DFT results

crystal & symmetry & functional & remark & magnetic moment [μB per atom] & lab value \\
\hline
Co₃SmB₂ & P6/mmm & DFT-r2SCAN & 4f moments left out & 0.0 & saturation moment per atom = 0.0297 μB \\